Calculations on S$_{\mathrm{i}}^{0}$ in Pt$_{3}$SeS$_{3}$Te$_{2}$ (space group P3m1) (36-atom cell, from the pure elements) with r2SCAN+D3(BJ) yield an energy of formation of 1.30 eV.
With r2SCAN+SOC, we obtain for Sn$_{\mathrm{Pd}}^{0}$ (site 1 of 3) in Sr$_{2}$Pd$_{4}$Sn$_{3}$As (space group P-4m2) (30-atom cell, from the pure elements) (remark: doubtful: it includes the strain energy of another functional's geometry) an energy of formation of 1.02 eV.
Calculations on Au$_{\mathrm{Mg}}^{0}$ in MgAuIn (space group P-62m) (27-atom cell, from the pure elements) with SCAN+rVV10 (remark: doubtful: it includes the strain energy of another functional's geometry) yield an energy of formation of 1.07 eV.
With r2SCAN, we obtain for V$_{\mathrm{Si}}^{0}$ (site 4 of 4) in TiSi$_{4}$C$_{5}$ (space group Cm) (30-atom cell, from the pure elements) an energy of formation of 7.85 eV.
Calculations on Li$_{\mathrm{i}}^{0}$ in ZrPtSe$_{4}$ (space group C2/m) (36-atom cell, from the pure elements) with PET-OMat-S+D3(BJ) (machine-learned potential) yield an energy of formation of -1.68 eV.
Calculations on a neutral Ge-on-V antisite in Ti2VGe2 (space group P4/mbm) (30-atom cell, from the pure elements) with LDA (remark: doubtful: it includes the strain energy of another functional's geometry) yield an energy of formation of 1.29 eV.
With HSE06, we obtain for V$_{\mathrm{N}}^{0}$ (5-fold site) in Zr$_{2}$N$_{2}$O (space group C2/m) (30-atom cell, from the pure elements) (remark: doubtful: it includes the strain energy of another functional's geometry) an energy of formation of 3.88 eV.
Calculations on a neutral Sn interstitial in Ni7Sn8 (space group P2/m) (30-atom cell, Ni-rich) with LDA (remark: doubtful: it includes the strain energy of another functional's geometry) yield an energy of formation of 2.00 eV.
Calculations on a neutral C vacancy (next to 4 Hf and 2 V) in VHf4TaC6 (space group P1) (36-atom cell, from the pure elements) with r2SCAN yield an energy of formation of 0.47 eV.
With PBEsol, we obtain for As$_{\mathrm{Ga}}^{0}$ (site 2 of 5) in InGa$_{5}$As$_{4}$Sb$_{2}$ (space group P3m1) (36-atom cell, from the pure elements) (remark: doubtful) an energy of formation of 1.52 eV.
With LDA, we obtain for As$_{\mathrm{Ti}}^{0}$ in a sheet of Ti$_{2}$SiAsTe$_{2}$ (24-atom cell, from the pure elements) (remark: doubtful: it includes the strain energy of another functional's geometry) an energy of formation of 3.47 eV.
With LDA, we obtain for V$_{\mathrm{Ge}}^{0}$ (site 1 of 3) in Y$_{2}$Pt$_{3}$CuGe$_{4}$ (space group P-4m2) (30-atom cell, from the pure elements) (remark: doubtful: it includes the strain energy of another functional's geometry) an energy of formation of 1.55 eV.
Calculations on O$_{\mathrm{i}}^{0}$ in potassium chromium disulfide (space group R3m) (28-atom cell, from the pure elements) with r2SCAN+rVV10 yield an energy of formation of -1.13 eV.
Calculations on V$_{\mathrm{Bi}}^{0}$ (site 4 of 4) in CdGa$_{4}$Bi$_{4}$S (space group Cm) (30-atom cell, from the pure elements) with LDA (remark: doubtful: it includes the strain energy of another functional's geometry) yield an energy of formation of 2.31 eV.
With r2SCAN+SOC, we obtain for V$_{\mathrm{Ir}}^{0}$ (site 2 of 3) in Ir$_{5}$In$_{3}$ (space group Cmmm) (32-atom cell, In-rich) (remark: doubtful: it includes the strain energy of another functional's geometry) an energy of formation of 0.39 eV.
Calculations on V$_{\mathrm{Se}}^{0}$ (site 5 of 5) in TaPt$_{2}$SSe$_{5}$ (space group P3m1) (36-atom cell, from the pure elements) with r2SCAN+D3(BJ) yield an energy of formation of 1.97 eV.
Calculations on V$_{\mathrm{La}}^{0}$ in La$_{2}$Ir$_{3}$NiP$_{4}$ (space group P-4m2) (40-atom cell, from the pure elements) with r2SCAN-L (remark: doubtful: it includes the strain energy of another functional's geometry) yield an energy of formation of 4.66 eV.
Calculations on a neutral Cd interstitial in La3CdAlS7 (space group P63) (24-atom cell, from the pure elements) with HSE06 (remark: doubtful: it includes the strain energy of another functional's geometry) yield an energy of formation of 3.01 eV.
Calculations on Ag$_{\mathrm{i}}^{0}$ in Ag$_{7}$Cu$_{2}$ (space group C2/m) (36-atom cell, Cu-rich) with r2SCAN yield an energy of formation of 1.67 eV.
Calculations on Al$_{\mathrm{In}}^{0}$ (site 1 of 2) in In$_{2}$GaAlP$_{4}$ (space group P3m1) (32-atom cell, from the pure elements) with r2SCAN+D3(BJ) (remark: doubtful: it includes the strain energy of another functional's geometry) yield an energy of formation of -0.77 eV.
With HSE06, we obtain for Hf$_{\mathrm{Ir}}^{0}$ in Sc$_{2}$HfIr$_{2}$ (space group P-3m1) (45-atom cell, from the pure elements) (remark: doubtful: it includes the strain energy of another functional's geometry) an energy of formation of 5.13 eV.
With r2SCAN, we obtain for V$_{\mathrm{Sn}}^{0}$ in Cs$_{2}$BaSn$_{2}$Te$_{4}$ (space group C2/m) (27-atom cell, from the pure elements) an energy of formation of 1.82 eV.
With r2SCAN, we obtain for a neutral Sb vacancy (site 3 of 4) in In4AlPSb4 (space group R3m) (30-atom cell, from the pure elements) an energy of formation of 2.33 eV.
Calculations on a neutral Sb-on-Te antisite (site 8 of 9) in a sheet of Sc2Bi2Sb2Te9 (30-atom cell, from the pure elements) with LDA (remark: doubtful: it includes the strain energy of another functional's geometry) yield an energy of formation of 0.98 eV.